DFT results

Hg(AsF6)F [P21/c] by r2SCAN+rVV10 -> bulk modulus divided by modulus of rigidity 3.25, longitudinal sound velocity 2.13 km/s, speed of sound (transverse waves) 1.00 km/s, average acoustic velocity 1.12 km/s, Debye temperature 139 K, amorphous limit of the lattice thermal conductivity 0.40 W m⁻¹ K⁻¹
MgCu<sub>2</sub>Ga [P6<sub>3</sub>/mmc, #194] by r2SCAN (remark: metallic, and in good metals electrons carry most of the heat) -> bulk modulus divided by modulus of rigidity 1.65, longitudinal sound velocity 5.30 km/s, speed of sound (transverse waves) 3.07 km/s, average acoustic velocity 3.41 km/s, Debye temperature 414 K, amorphous limit of the lattice thermal conductivity 1.1 W m⁻¹ K⁻¹
CaLaO(BO3) [Pnma] by r2SCAN -> bulk modulus divided by modulus of rigidity 2.60, longitudinal sound velocity 6.05 km/s, speed of sound (transverse waves) 3.05 km/s, average acoustic velocity 3.42 km/s, Debye temperature 419 K, amorphous limit of the lattice thermal conductivity 1.1 W m⁻¹ K⁻¹
Sc<sub>4</sub>MgGa<sub>3</sub> [R-3m, #166] by r2SCAN (remark: metallic, and in good metals electrons carry most of the heat) -> bulk modulus divided by modulus of rigidity 1.83, longitudinal sound velocity 5.44 km/s, speed of sound (transverse waves) 3.06 km/s, average acoustic velocity 3.40 km/s, Debye temperature 377 K, amorphous limit of the lattice thermal conductivity 0.89 W m⁻¹ K⁻¹
Ti<sub>2</sub>VAl [Fm-3m, #225] by r2SCAN (remark: metallic, and in good metals electrons carry most of the heat) -> bulk modulus divided by modulus of rigidity 1.93, longitudinal sound velocity 6.72 km/s, speed of sound (transverse waves) 3.72 km/s, average acoustic velocity 4.14 km/s, Debye temperature 489 K, amorphous limit of the lattice thermal conductivity 1.2 W m⁻¹ K⁻¹
La4SnAsTe2 [P2/m] by r2SCAN+rVV10 (remark: metallic, and in good metals electrons carry most of the heat) -> bulk modulus divided by modulus of rigidity 1.77, longitudinal sound velocity 4.06 km/s, speed of sound (transverse waves) 2.31 km/s, average acoustic velocity 2.56 km/s, Debye temperature 237 K, amorphous limit of the lattice thermal conductivity 0.47 W m⁻¹ K⁻¹
ZrRhZn<sub>2</sub> [Pmmn, #59] by r2SCAN (remark: metallic, and in good metals electrons carry most of the heat) -> bulk modulus divided by modulus of rigidity 2.67, longitudinal sound velocity 4.95 km/s, speed of sound (transverse waves) 2.47 km/s, average acoustic velocity 2.77 km/s, Debye temperature 330 K, amorphous limit of the lattice thermal conductivity 0.88 W m⁻¹ K⁻¹
Zr<sub>3</sub>VFe<sub>4</sub> [P4/mmm, #123] by r2SCAN (remark: metallic, and in good metals electrons carry most of the heat) -> bulk modulus divided by modulus of rigidity 2.09, longitudinal sound velocity 4.95 km/s, speed of sound (transverse waves) 2.68 km/s, average acoustic velocity 2.99 km/s, Debye temperature 355 K, amorphous limit of the lattice thermal conductivity 0.91 W m⁻¹ K⁻¹
Ca<sub>4</sub>MgZn [P4/mmm, #123] by r2SCAN (remark: metallic, and in good metals electrons carry most of the heat) -> bulk modulus divided by modulus of rigidity 1.52, longitudinal sound velocity 4.66 km/s, speed of sound (transverse waves) 2.76 km/s, average acoustic velocity 3.06 km/s, Debye temperature 285 K, amorphous limit of the lattice thermal conductivity 0.55 W m⁻¹ K⁻¹
CrMn<sub>2</sub>Rh<sub>9</sub> [P4/mmm, #123] by r2SCAN (remark: metallic, and in good metals electrons carry most of the heat) -> bulk modulus divided by modulus of rigidity 1.77, longitudinal sound velocity 5.98 km/s, speed of sound (transverse waves) 3.39 km/s, average acoustic velocity 3.77 km/s, Debye temperature 470 K, amorphous limit of the lattice thermal conductivity 1.2 W m⁻¹ K⁻¹
NbMnPt<sub>6</sub> [P4/mmm, #123] by r2SCAN (remark: metallic, and in good metals electrons carry most of the heat) -> bulk modulus divided by modulus of rigidity 2.43, longitudinal sound velocity 4.61 km/s, speed of sound (transverse waves) 2.38 km/s, average acoustic velocity 2.66 km/s, Debye temperature 319 K, amorphous limit of the lattice thermal conductivity 0.84 W m⁻¹ K⁻¹
K<sub>2</sub>Ti(IO<sub>3</sub>)<sub>6</sub> [R-3, #148] by r2SCAN -> bulk modulus divided by modulus of rigidity 1.26, longitudinal sound velocity 3.55 km/s, speed of sound (transverse waves) 2.20 km/s, average acoustic velocity 2.43 km/s, Debye temperature 290 K, amorphous limit of the lattice thermal conductivity 0.71 W m⁻¹ K⁻¹
Ca<sub>2</sub>Pd<sub>2</sub>As [Immm, #71] by r2SCAN (remark: metallic, and in good metals electrons carry most of the heat) -> bulk modulus divided by modulus of rigidity 2.54, longitudinal sound velocity 4.50 km/s, speed of sound (transverse waves) 2.29 km/s, average acoustic velocity 2.57 km/s, Debye temperature 277 K, amorphous limit of the lattice thermal conductivity 0.67 W m⁻¹ K⁻¹
alpha-Sr<sub>2</sub>VO<sub>4</sub> by r2SCAN+U -> bulk modulus divided by modulus of rigidity 1.76, longitudinal sound velocity 6.64 km/s, speed of sound (transverse waves) 3.77 km/s, average acoustic velocity 4.20 km/s, Debye temperature 526 K, amorphous limit of the lattice thermal conductivity 1.4 W m⁻¹ K⁻¹
CaZnGeO<sub>4</sub> [Cmcm, #63] by r2SCAN -> bulk modulus divided by modulus of rigidity 2.94, longitudinal sound velocity 6.24 km/s, speed of sound (transverse waves) 3.02 km/s, average acoustic velocity 3.39 km/s, Debye temperature 432 K, amorphous limit of the lattice thermal conductivity 1.2 W m⁻¹ K⁻¹
LaRuGeSi<sub>2</sub> [I4mm, #107] by r2SCAN (remark: metallic, and in good metals electrons carry most of the heat) -> bulk modulus divided by modulus of rigidity 1.92, longitudinal sound velocity 5.46 km/s, speed of sound (transverse waves) 3.03 km/s, average acoustic velocity 3.37 km/s, Debye temperature 378 K, amorphous limit of the lattice thermal conductivity 0.91 W m⁻¹ K⁻¹